First-principles data

We ran transition-state theory on HSE06-D3(BJ)//r²SCAN+rVV10 on RuO4 adsorbed on a full inhibitor layer of (dimethylamino)trimethylsilane (bound by SiMe3(NMe2) + H* → SiC3H9* + C2H7N; 2.8 per nm²), less one molecule per cell, on OH-terminated amorphous SiO2 (4.1 OH nm⁻²) (1.45 nm² supercell, gas pressure 10 Pa) (remark: not checked against measurements; one patch of a glass that a learned potential made; the slab has a lower form; with estimated vibrations) and found that its log10 θ_mol,eq (fractional, non-reactive) at 250 °C is -7.2. When HfCl4 adsorbed on a full inhibitor layer of aniline (bound by aniline → C6H6N* + ½ H2; 1.9 per nm²) on pristine Ru(0001) (1.57 nm² supercell, gas pressure 10 Pa) is calculated with transition-state theory on optB88-vdW//r²SCAN+rVV10 (remark: not checked against measurements; with estimated vibrations), the log10 θ_mol,eq (fractional, non-reactive) at 250 °C is 0.0. We ran transition-state theory on optB88-vdW//r²SCAN+rVV10 on bis(ethylcyclopentadienyl)ruthenium adsorbed on a full inhibitor layer of butylphosphonic acid (bound by BuPO3H2 → PC4H10O3* + ½ H2; 5.4 per nm²) on pristine W(110) (1.48 nm² supercell, gas pressure 10 Pa) (remark: not checked against measurements; with estimated vibrations) and found that its log10 θ_mol,eq (fractional, non-reactive) at 250 °C is -8.0. We ran transition-state theory on rev-vdW-DF2//r²SCAN+rVV10 on MoCl5 adsorbed on a full inhibitor layer of 1,2,4-triazole (bound by triazole + NH2* → C2H2N3* + NH3; 3.4 per nm²), less one molecule per cell, on amorphous Si3N4 with 4.3 NH2 and 4.3 NH per nm² (1.16 nm² cell, gas at 10 Pa) (remark: not checked against measurements; one patch of a glass that a learned potential made; the slab has a lower form; with estimated vibrations) and found that its log10 θ_mol,eq (fractional, non-reactive) at 400 °C is -3.2. When MoO2Cl2 adsorbed on a full inhibitor layer of butylphosphonic acid (bound by BuPO3H2 + OH* → PC4H10O3* + H2O; 5.4 per nm²) on OH-terminated amorphous Al2O3 (7.2 OH nm⁻²) (1.11 nm² supercell, gas pressure 10 Pa) is calculated with transition-state theory on HSE06-D3(BJ)//r²SCAN+rVV10 (remark: not checked against measurements; one patch of a glass that a learned potential made; the reference layer relaxed to a lower form; the slab has a lower form; with estimated vibrations), the log10 θ_mol,eq (fractional, non-reactive) at 400 °C is -9.9. When (cyclopentadienyl)tris(dimethylamido)hafnium adsorbed on a full inhibitor layer of butanoic acid (bound by nPrCOOH + OH* → C4H7O2* + H2O; 5.0 per nm²), less one molecule per cell, on OH-terminated amorphous HfO2 (6.7 OH nm⁻²) (1.19 nm² supercell, gas pressure 10 Pa) is calculated with transition-state theory on HSE06-D3(BJ)//r²SCAN+rVV10 (remark: not checked against measurements; one patch of a glass that a learned potential made; with estimated vibrations), the log10 θ_mol,eq (fractional, non-reactive) at 250 °C is -6.7.